Calculations on the splitting of the Ti–N bond of Ti(OH)3-NHTi(OH)3 (a molecular model of the oxidised surface of titanium nitride) on reaction with HF in water (3 extra explicit H2O, [etchant] = 1 M, incoming ligand coordinates to the metal first) with ωB97M-V/C-PCM//B3LYP-D4 (remark: this method missed its lab check; includes the metal's uptake of water; the metal may hold too few waters; forms with a further bridge, which can be much lower, were left out) yield a Gibbs energy of the reactant complex relative to the separated reactants (25 °C) of -34.6 kJ/mol, a Gibbs energy of the first transition state relative to the separated reactants (Ti-F forms, 25 °C) of -21.4 kJ/mol, a Gibbs energy of the intermediate relative to the separated reactants (with the bond whole and a new group other than water on the metal, 25 °C) of -47.5 kJ/mol, a Gibbs energy of the second transition state relative to the separated reactants (Ti-N breaks, 25 °C) of -37.9 kJ/mol and a Gibbs energy of the product complex relative to the separated reactants (25 °C) of -117.9 kJ/mol.
With PBE0-D3(BJ)/SMD//B3LYP-D4, we obtain for Ge-H bond scission by HF in Ge(GeH3)(OH)2-H (a Ge model cluster) in water (1 M etchant, 3 more waters treated explicitly, associative channel) (remark: this method missed its lab check) a Gibbs energy of the reactant complex relative to the separated reactants (25 °C) of 14.8 kJ/mol, a Gibbs energy of the intermediate relative to the separated reactants (adduct, 25 °C) of 61.8 kJ/mol, a Gibbs energy of the second transition state relative to the separated reactants (Ge-H breaks and H transfer, 25 °C) of 110.5 kJ/mol and a Gibbs energy of the product complex relative to the separated reactants (25 °C) of -8.3 kJ/mol.
With ωB97M-V/SMD//B3LYP-D4, we obtain for Ti–O bond cleavage in Ti(OH)2F-OTi(OH)3 (a cluster model of TiO2) by H2O2 in aqueous solution with the reagent's O–O bond left intact (3 extra explicit H2O, [etchant] = 1 M, incoming ligand coordinates to the metal first) (remark: this method missed its lab check; includes the metal's uptake of water; the metal may hold too few waters; forms with a further bridge, which can be much lower, were left out) a Gibbs energy of the reactant complex relative to the separated reactants (25 °C) of 11.9 kJ/mol, a Gibbs energy of the first transition state relative to the separated reactants (Ti-O forms, 25 °C) of 18.0 kJ/mol, a Gibbs energy of the first intermediate relative to the separated reactants (with the bond whole and a new group other than water on the metal, 25 °C) of 4.7 kJ/mol, a Gibbs energy of the second transition state relative to the separated reactants (H transfer, 25 °C) of 17.1 kJ/mol, a Gibbs energy of the second intermediate relative to the separated reactants (with the bond whole and a new group other than water on the metal, 25 °C) of 3.2 kJ/mol and a Gibbs energy of the third intermediate relative to the separated reactants (with the bond whole and a new group other than water on the metal, 25 °C) of -47.1 kJ/mol.
Calculations on the wet-chemical oxidation of the Ge-Ge bond in a Ge(GeH3)F2-GeH3 cluster representing germanium by aqueous PAA (peracetic acid) (3 more waters included explicitly, 1 mol dm⁻³ etchant, oxidation proceeds stepwise) with LC-ωPBE-D3(BJ)/SMD//B3LYP-D4 (remark: this method missed its lab check) yield a Gibbs energy of the reactant complex relative to the separated reactants (25 °C) of 24.1 kJ/mol, a Gibbs energy of the intermediate relative to the separated reactants (adduct, 25 °C) of 44.1 kJ/mol, a Gibbs energy of the second transition state relative to the separated reactants (Ge-O forms, Ge-Ge breaks and O-O breaks, 25 °C) of 131.9 kJ/mol and a Gibbs energy of the product complex relative to the separated reactants (25 °C) of -358.8 kJ/mol.
With r2SCAN-D4/SMD//B3LYP-D4, we obtain for the aqueous cleavage of the Ge-O bond of GeH2(SiH3)-OH (a cluster model of SiGe) by OH⁻ (1 M etchant, 3 more waters treated explicitly, associative channel) (remark: this method missed its lab check) a Gibbs energy of the reactant complex relative to the separated reactants (25 °C) of 5.5 kJ/mol, a Gibbs energy of the first transition state relative to the separated reactants (Ge-O forms and H transfer, 25 °C) of 32.7 kJ/mol, a Gibbs energy of the intermediate relative to the separated reactants (adduct, 25 °C) of 28.4 kJ/mol, a Gibbs energy of the second transition state relative to the separated reactants (Ge-O breaks and H transfer, 25 °C) of 31.8 kJ/mol and a Gibbs energy of the product complex relative to the separated reactants (25 °C) of 8.2 kJ/mol.
With PBE0-D3(BJ)/SMD//B3LYP-D4, we obtain for the Si–N bond-breaking reaction of Si(NH2)3-NH2 (a cluster representing silicon nitride) with HF and H3PO4 in water (associative mechanism, 3 additional explicit waters, preformed etchant complex at 1 mol/L) (remark: this method missed its lab check) a Gibbs energy of the reactant complex relative to the separated reactants (25 °C) of -46.0 kJ/mol, a Gibbs energy of the first transition state relative to the separated reactants (Si-F forms, 25 °C) of -12.1 kJ/mol, a Gibbs energy of the first intermediate relative to the separated reactants (adduct, 25 °C) of -98.5 kJ/mol, a Gibbs energy of the second intermediate relative to the separated reactants (adduct, 25 °C) of -90.4 kJ/mol, a Gibbs energy of the third transition state relative to the separated reactants (Si-O forms and H transfer, 25 °C) of -63.8 kJ/mol and a Gibbs energy of the third intermediate relative to the separated reactants (adduct, 25 °C) of -139.3 kJ/mol.
With ωB97M-V/SMD//B3LYP-D4, we obtain for aqueous Si-Si hydrolysis in SiGeSn modeled as the Si(SiH3)(SnH3)(OH)-SiH3 cluster (direct mechanism in pure water, no adduct, 3 extra explicit H2O) (remark: this method missed its lab check) a Gibbs energy of the reactant complex relative to the separated reactants (25 °C) of 13.9 kJ/mol, a Gibbs energy of the first transition state relative to the separated reactants (Si-O forms, Si-Si breaks and H transfer, 25 °C) of 115.9 kJ/mol, a Gibbs energy of the intermediate relative to the separated reactants (with the bond broken and a new group on the center, 25 °C) of 97.1 kJ/mol, a Gibbs energy of the second transition state relative to the separated reactants (2 H transfers, 25 °C) of 112.5 kJ/mol and a Gibbs energy of the product complex relative to the separated reactants (25 °C) of -75.0 kJ/mol.
Calculations on aqueous-phase scission of the aluminum–nitrogen bond in Al(OH)2(H2O)-NHAl(OH)2(H2O) (a molecular model for AlN) by the H2PO4⁻ ion (3 extra explicit H2O, [etchant] = 1 M, incoming ligand coordinates to the metal first) with LC-ωPBE-D3(BJ)/SMD//B3LYP-D4 (remark: this method missed its lab check; includes the metal's uptake of water; the metal may hold too few waters; forms with a further bridge, which can be much lower, were left out) yield a Gibbs energy of the reactant complex relative to the separated reactants (25 °C) of -22.3 kJ/mol, a Gibbs energy of the first transition state relative to the separated reactants (Al-O forms, 25 °C) of 4.0 kJ/mol, a Gibbs energy of the intermediate relative to the separated reactants (with the bond whole and a new group other than water on the metal, 25 °C) of -42.8 kJ/mol, a Gibbs energy of the second transition state relative to the separated reactants (Al-N breaks, 25 °C) of 6.6 kJ/mol and a Gibbs energy of the product complex relative to the separated reactants (25 °C) of -76.8 kJ/mol.
With DLPNO-CCSD(T)/CBS//B3LYP-D4 plus ωB97M-V/SMD solvation, we obtain for F⁻-assisted hydrolysis of the Si–N bond in the silicon nitride cluster model SiF3-NHSiH3 in aqueous solution (1 M etchant, 3 more waters treated explicitly, associative channel) (remark: this method missed its lab check) a Gibbs energy of the reactant complex relative to the separated reactants (25 °C) of 19.2 kJ/mol, a Gibbs energy of the first transition state relative to the separated reactants (Si-F forms, 25 °C) of 24.3 kJ/mol, a Gibbs energy of the first intermediate relative to the separated reactants (adduct, 25 °C) of -29.1 kJ/mol, a Gibbs energy of the second transition state relative to the separated reactants (Si-O forms, 25 °C) of 1.4 kJ/mol, a Gibbs energy of the second intermediate relative to the separated reactants (adduct, 25 °C) of 2.1 kJ/mol and a Gibbs energy of the third transition state relative to the separated reactants (2 H transfers, 25 °C) of 20.2 kJ/mol.
Calculations on Si–O bond cleavage in SiH2(OSiH3)–OSiH3 (HSQ cluster model) by H2O in aqueous solution (neat H₂O, associative path, 3 added explicit H₂O) with LC-ωPBE-D3(BJ)/SMD//B3LYP-D4 (remark: this method missed its lab check) yield a Gibbs energy of the reactant complex relative to the separated reactants (25 °C) of 26.5 kJ/mol, a Gibbs energy of the first intermediate relative to the separated reactants (adduct, 25 °C) of 48.8 kJ/mol, a Gibbs energy of the second transition state relative to the separated reactants (H transfer, 25 °C) of 72.9 kJ/mol, a Gibbs energy of the second intermediate relative to the separated reactants (adduct, 25 °C) of 73.3 kJ/mol and a Gibbs energy of the product complex relative to the separated reactants (25 °C) of 29.9 kJ/mol.
With PBE0-D3(BJ)/SMD//B3LYP-D4, we obtain for the aqueous cleavage of the Zn-O bond of Zn(OH)(H2O)2-OZn(OH)(H2O)2 (a cluster model of an oxide of In, Ga, Zn or Sn, such as IGZO or ITO) by two HF (3 further explicit waters, etchant at 1 mol/L, its parts already together, a path on which the metal first binds the new group) (remark: this method missed its lab check; includes the metal's uptake of water; the metal may hold too few waters; forms with a further bridge, which can be much lower, were left out) a Gibbs energy of the reactant complex relative to the separated reactants (25 °C) of -66.2 kJ/mol, a Gibbs energy of the first transition state relative to the separated reactants (Zn-F forms, 25 °C) of -47.1 kJ/mol, a Gibbs energy of the first intermediate relative to the separated reactants (with the bond whole and a new group other than water on the metal, 25 °C) of -70.8 kJ/mol, a Gibbs energy of the second transition state relative to the separated reactants (H transfer, 25 °C) of -46.7 kJ/mol, a Gibbs energy of the second intermediate relative to the separated reactants (with the bond whole and a new group other than water on the metal, 25 °C) of -48.6 kJ/mol and a Gibbs energy of the third transition state relative to the separated reactants (Zn-O breaks, 25 °C) of -32.7 kJ/mol.
Calculations on NH3 attack on the germanium model cluster Ge(GeH3)(OH)2-GeH3 with Ge–Ge bond rupture in aqueous solution (microsolvated by 3 additional H2O, c(etchant) = 1 mol/L, direct path without an adduct) with LC-ωPBE-D3(BJ)/SMD//B3LYP-D4 (remark: this method missed its lab check) yield a Gibbs energy of the reactant complex relative to the separated reactants (25 °C) of 20.2 kJ/mol, a Gibbs energy of the first transition state relative to the separated reactants (Ge-N forms and Ge-Ge breaks, 25 °C) of 135.7 kJ/mol, a Gibbs energy of the intermediate relative to the separated reactants (with the bond broken and a new group on the center, 25 °C) of 131.7 kJ/mol, a Gibbs energy of the second transition state relative to the separated reactants (H transfer, 25 °C) of 135.3 kJ/mol and a Gibbs energy of the product complex relative to the separated reactants (25 °C) of 26.7 kJ/mol.
Calculations on the aqueous oxidation of the Si-P bond of SiH2(OH)-PH2 (a cluster model of phosphorus-doped silicon) by peracetic acid (3 further explicit waters, etchant at 1 mol/L, multistep oxidation) with ωB97M-V/SMD//B3LYP-D4 (remark: this method missed its lab check) yield a Gibbs energy of the reactant complex relative to the separated reactants (25 °C) of 17.4 kJ/mol, a Gibbs energy of the first transition state relative to the separated reactants (P-O forms and O-O breaks, 25 °C) of 93.5 kJ/mol, a Gibbs energy of the first intermediate relative to the separated reactants (with the bond whole after the oxidant has split, 25 °C) of -284.4 kJ/mol, a Gibbs energy of the second transition state relative to the separated reactants (Si-O forms, 25 °C) of -268.5 kJ/mol, a Gibbs energy of the second intermediate relative to the separated reactants (adduct after the oxidant has split, 25 °C) of -332.4 kJ/mol and a Gibbs energy of the third intermediate relative to the separated reactants (with the bond whole after the oxidant has split, 25 °C) of -300.2 kJ/mol.
Calculations on the wet-chemical oxidation of SiGe by aqueous peracetic acid as modeled at the Si-H bond of the Si(GeH3)3-H cluster (one-step oxidation, [etchant] = 1 M, 3 extra explicit H2O) with LC-ωPBE-D3(BJ)/SMD//B3LYP-D4 (remark: this method missed its lab check) yield a Gibbs energy of the reactant complex relative to the separated reactants (25 °C) of 16.5 kJ/mol, a Gibbs energy of the transition state relative to the separated reactants (Si-O forms, H-O forms, Si-H breaks, O-O breaks and H transfer, 25 °C) of 160.1 kJ/mol and a Gibbs energy of the product complex relative to the separated reactants (25 °C) of -388.6 kJ/mol.
Calculations on the rupture of the Si–N linkage of Si(OH)F2–NHSiH3 (a molecular model of silicon nitride) by HF and H3O⁺ acting together in water (associative mechanism, 3 additional explicit waters, preformed etchant complex at 1 mol/L) with PBE0-D3(BJ)/SMD//B3LYP-D4 (remark: this method missed its lab check) yield a Gibbs energy of the reactant complex relative to the separated reactants (25 °C) of 23.9 kJ/mol, a Gibbs energy of the first transition state relative to the separated reactants (Si-F forms and 2 H transfers, 25 °C) of 53.3 kJ/mol, a Gibbs energy of the first intermediate relative to the separated reactants (adduct, 25 °C) of 23.5 kJ/mol, a Gibbs energy of the second intermediate relative to the separated reactants (adduct, 25 °C) of -15.8 kJ/mol and a Gibbs energy of the product complex relative to the separated reactants (25 °C) of -45.7 kJ/mol.
With ωB97M-V/C-PCM//B3LYP-D4, we obtain for bond-breaking attack by water, assisted by H2NCH2CH2NH2, on the Si–O bond of the low-k SiOCH model cluster Si(OSiH3)2(CH3)–OSiH3 in the aqueous phase (1 M etchant, 3 more waters treated explicitly, associative channel) (remark: this method missed its lab check) a Gibbs energy of the reactant complex relative to the separated reactants (25 °C) of 36.3 kJ/mol, a Gibbs energy of the first transition state relative to the separated reactants (Si-O forms and H transfer, 25 °C) of 60.5 kJ/mol, a Gibbs energy of the intermediate relative to the separated reactants (adduct, 25 °C) of 45.2 kJ/mol, a Gibbs energy of the second transition state relative to the separated reactants (Si-O breaks, 25 °C) of 57.2 kJ/mol and a Gibbs energy of the product complex relative to the separated reactants (25 °C) of 23.4 kJ/mol.